Simulation summary

WSe2 [P-6m2] / r2SCAN+rVV10 / crystal density: 8.39 g/cm³ / E_compound − E_competing phases: 27 meV per atom / crystal binding energy relative to isolated atoms: 5.19 eV/atom; vs experiment: WSe2 (2H, P63/mmc): density 9.4 g/cm³; WSe2 (P63/mmc): cohesive energy 5.13 eV per atom (heats of formation)
Pb2MgMoO6 [#31] / r²SCAN / crystal density: 8.02 g/cm³ / E_compound − E_competing phases: 40 meV per atom / crystal binding energy relative to isolated atoms: 4.99 eV/atom
cinnabar-type HgTe / r2SCAN+rVV10 / crystal density: 8.84 g/cm³ / E_compound − E_competing phases: 9 meV per atom / crystal binding energy relative to isolated atoms: 1.78 eV/atom; vs experiment: HgTe (F-43m): cohesive energy 1.6 eV per atom (298 K); HgTe (sphalerite, F-43m): density 8.0855 g/cm³ (298 K, X-ray density)
wurtzite MnO / r²SCAN / crystal density: 4.58 g/cm³ / crystal binding energy relative to isolated atoms: 4.94 eV/atom; vs experiment: MnO (Fm-3m): density 5.4 g/cm³ (given as specific gravity), cohesive energy 219 kcal/mol, or 4.75 eV per atom (six-coordinate structure)
TiV2Re [#225] / r²SCAN / crystal density: 9.76 g/cm³ / E_compound − E_competing phases: 43 meV per atom / crystal binding energy relative to isolated atoms: 5.64 eV/atom / N(E_F): 1.05 per eV per atom
CuBe2Ta3N3 [#156] / r²SCAN / crystal density: 11.79 g/cm³ / E_compound − E_competing phases: 294 meV per atom / crystal binding energy relative to isolated atoms: 6.24 eV/atom / N(E_F): 0.32 per eV per atom
Zr7P6Te2 [P-3m1] / r2SCAN+rVV10 / crystal density: 5.81 g/cm³ / E_compound − E_competing phases: 31 meV per atom / crystal binding energy relative to isolated atoms: 5.99 eV/atom / N(E_F): 0.42 per eV per atom
CuNbSe2 [#186] / r²SCAN / crystal density: 6.92 g/cm³ / E_compound − E_competing phases: 65 meV per atom / crystal binding energy relative to isolated atoms: 4.55 eV/atom
Cu2O2S [#82] / r2SCAN+D4 / crystal density: 4.49 g/cm³
Pd5AgP [P4/mmm] / r²SCAN / crystal density: 10.42 g/cm³ / E_compound − E_competing phases: 6 meV per atom / crystal binding energy relative to isolated atoms: 4.15 eV/atom / N(E_F): 0.38 per eV per atom
Tl4CdI2Br4 [#128] / r2SCAN+rVV10 / crystal density: 6.88 g/cm³ / E_compound − E_competing phases: 17 meV per atom / crystal binding energy relative to isolated atoms: 2.67 eV/atom
Li7P2Cl [R3m] / r²SCAN / crystal density: 1.47 g/cm³ / crystal binding energy relative to isolated atoms: 2.92 eV/atom
LiCd2Ge [#225] / r²SCAN / crystal density: 6.41 g/cm³ / E_compound − E_competing phases: 194 meV per atom / crystal binding energy relative to isolated atoms: 1.89 eV/atom / N(E_F): 0.47 per eV per atom
TlScTe3 [P21/c] / r²SCAN / crystal density: 5.98 g/cm³ / E_compound − E_competing phases: 73 meV per atom / crystal binding energy relative to isolated atoms: 3.38 eV/atom
Mn4FeNi [#123] / r²SCAN / crystal density: 7.21 g/cm³ / E_compound − E_competing phases: 18 meV per atom / crystal binding energy relative to isolated atoms: 3.79 eV/atom / N(E_F): 0.68 per eV per atom
SrNi2Si [#59] / r²SCAN / crystal density: 5.28 g/cm³ / E_compound − E_competing phases: -51 meV per atom / crystal binding energy relative to isolated atoms: 4.45 eV/atom / N(E_F): 0.33 per eV per atom